RPBE on rescaled r2SCAN geometries (VASP) gives Ru on Al's site at the antiphase boundary on (111) in Al3Sc in Pm-3m (with a shift of 1/2[1-10], relative to its site in the bulk) (remark: not checked against measurements) a relative energy of the site adjacent to 8 Al and 4 Sc atoms at a distance of 1.1 Å from the middle of the fault of 0.128 eV and a relative energy of the site adjacent to 9 Al and 3 Sc atoms at a distance of 1.1 Å from the middle of the fault of -0.230 eV.
r2SCAN (VASP) gives Ca_Al at the ISF on the (111) plane in AlP in F-43m, No. 216 (charge -1, relative to its site in the bulk on the polar fault's lower-energy side) (remark: not checked against measurements; uncertain by about 0.005 eV from the potential step across the fault) a site energy ΔE in a hexagonal (h) stacking environment, 0.4 Å from the centre of the planar defect towards the cation-terminated face of -0.144 eV, a site energy E_site in hexagonal (ABA) stacking at a distance of 2.8 Å from the central plane of the fault in the anion-face direction of -0.036 eV, an E_seg (cubic stacking, 3.6 Å from the fault midplane toward the cation face) of -0.080 eV, a relative energy of the site in a cubic-stacked layer 5.9 Å from the fault centre towards the anion-terminated face of -0.001 eV and an E_seg (cubic stacking, 9.9 Å from the fault midplane toward the cation face) of 0.068 eV.
PBEsol on rescaled r2SCAN geometries (VASP) gives O replacing P at the coherent twin interface with (111) twin plane in InP in F-43m, No. 216 (a rotation twin, charge +1, relative to its site in the bulk on the polar fault's lower-energy side) (remark: not checked against measurements; uncertain by about 0.005 eV from the potential step across the fault) a site energy ΔE in a hexagonal (h) stacking environment, 1.3 Å from the centre of the planar defect towards the cation-terminated face of -0.033 eV and a relative energy of the site in a cubic-stacked layer 2.1 Å from the fault centre towards the anion-terminated face of 0.025 eV.
r2SCAN (VASP) predicts that Pd replacing Al at the coherent twin interface with (111) twin plane in Al in Fm-3m, No. 225 (relative to its site in the bulk) (remark: not checked against measurements) has a segregation energy in a hexagonally stacked layer 0.0 Å from the fault centre of 0.008 eV, a site energy ΔE in a cubic (ABC) stacking environment, 2.3 Å from the central plane of the planar defect of 0.090 eV, a site energy ΔE in a cubic (ABC) stacking environment, 4.6 Å from the central plane of the planar defect of -0.019 eV and a site energy ΔE in a cubic (ABC) stacking environment, 6.9 Å from the central plane of the planar defect of 0.003 eV.